Calculated properties

When YRh4Ga6 (space group P-6m2) is calculated with DFT-r2SCAN, the elastic constant C11 is 190 GPa, the elastic constant C12 is 125 GPa, the elastic constant C13 is 129 GPa, the elastic constant C33 is 185 GPa and the elastic constant C44 is 42.2 GPa.
When B2 Ni3 Ta2 (space group Cmmm) is calculated with DFT-r2SCAN, the number of electrons in occupied 5d states per Ta atom is 4.0, the centroid of the occupied Ta 5d PDOS (EF = 0) is -3.76 eV, the number of electrons in occupied 3d states per Ni atom is 8.8, the centroid of the occupied Ni 3d PDOS (EF = 0) is -2.03 eV, the number of electrons in occupied 2p states per B atom is 2.6 and the centroid of the occupied B 2p PDOS (EF = 0) is -5.26 eV.